compound & symmetry & functional & ε$_{1}$ at 633 nm & optical dielectric constant (imaginary part, 633 nm) \\
\hline
ZrNb$_{3}$ & Cmcm, #63 & r²SCAN & -7.5 & 15 \\
Dy$_{2}$Ni$_{2}$Al & Immm, #71 & r²SCAN & -1.5 & 19 \\
Zr10Bi3Sb3 & P-62m & r²SCAN & -1.3 & 18 \\
Ni5GaS & P4/mmm & r²SCAN & -7.8 & 23 \\
HfAg$_{2}$Zn$_{3}$ & P6/mmm, #191 & r²SCAN & -7.3 & 19 \\
NbRe & Pm$\bar{3}$m, #221 & r²SCAN & -2.5 & 30 \\
CaPd$_{6}$Sb$_{4}$ & P$\bar{6}$m2, #187 & r²SCAN & -5.5 & 12 \\
Ti$_{4}$MoBi & C2/m, #12 & r²SCAN & 4.4 & 25 \\
Y$_{3}$AsSe$_{2}$ & P$\bar{3}$m1, #164 & r²SCAN & 0.05 & 1.2 \\
Co5PdPt2 & I4/mmm & r²SCAN & -9.8 & 28 \\
Sc2SeS & P63/mmc & r²SCAN & -7.7 & 12 \\
Au$_{6}$In$_{2}$Sn & C2/m, #12 & r²SCAN & -12 & 19 \\
Y$_{4}$Pd$_{2}$In$_{5}$ & P2/m, #10 & r²SCAN & -3.7 & 15 \\
V$_{4}$Mn$_{5}$Ru & P4/mmm, #123 & r²SCAN & 10 & 22 \\
Ba$_{2}$Pt$_{6}$SiB & R$\bar{3}$m, #166 & r²SCAN & 3.5 & 15 \\
YRh$_{6}$Sb$_{4}$ & P$\bar{6}$m2, #187 & r²SCAN & 8.0 & 22 \\
MnPt$_{5}$Ag$_{2}$ & I4/mmm, #139 & r²SCAN & -10 & 23 \\
Y$_{2}$MgZrN & P4/mmm, #123 & r²SCAN & 5.2 & 14 \\
PdPt6Zn & P4/mmm & r²SCAN & -21 & 22 \\
Ag$_{3}$Au$_{3}$Ga$_{2}$ & Cmcm, #63 & r²SCAN & -19 & 11 \\
Pt$_{3}$Al$_{2}$ & P$\bar{3}$m1, #164 & r²SCAN & -8.2 & 18 \\
Rh$_{5}$Zn$_{6}$Ga & Immm, #71 & r²SCAN & -4.6 & 22 \\
BaPdCu & P-6m2 & r²SCAN & 4.5 & 12 \\
RhCu$_{5}$Zn$_{2}$ & Pbam, #55 & r²SCAN & -7.3 & 23 \\